First-principles data

bare TiN(100) versus amorphous Si3N4 with 4.3 NH2 and 4.3 NH per nm², initial uptake of RuO4 after the inhibitor trimethoxy(propyl)silane (100 Pa; a layer with a one-molecule gap in each cell wherever it stays), precursor at 10 Pa by transition-state theory on optB88-vdW//r2SCAN+rVV10 (no better than guessing on published processes) (remark: r2SCAN+rVV10 missed its lab check on sticking probabilities; first steps on ideal surfaces, not a film's selectivity; one patch of a glass that a learned potential made; the slab has a lower form; this approach missed its lab check on selectivity) => orders of magnitude in uptake-rate ratio, TiN(100) over Si3N4, at 150 °C 7.9, orders of magnitude in uptake-rate ratio, TiN(100) over Si3N4, at 250 °C 7.3